First-principles data

At the RS-DDH level, ZnO2 (space group Pa-3, cubic) (uniaxially strained by -1.5% along [111]) shows a computed smallest direct gap of 5.293 eV.